At the rev-vdW-DF2 level, Cl-precovered Rh(111) (6.0 Cl per nm²) with adsorbed COOH (1.01 nm² cell) (remark: this method missed its lab check on clean surfaces) shows a formation energy (against H2O(g), CH4(g) and H2(g)) of 1.32 eV and a change in adsorption energy from the clean surface (positive if weaker) of 0.16 eV.

At the RPBE//rev-vdW-DF2 level, COH on Al-terminated Al3Ta(110) (remark: the same calculation in rev-vdW-DF2 missed its lab check) shows a formation energy (against CH4(g), H2O(g) and H2(g)) of 2.98 eV.